Simulation summary

| Compound | Symmetry | Case | Functional | V/N [Å^3/atom] |
|---|---|---|---|---|
| Ag2SiSe3 | Imm2 | - | HSE06 | 24.9 |
| MgNaO₂Rb | C2/c | +3% (001) biaxial strain | HSE06 | 16.6 |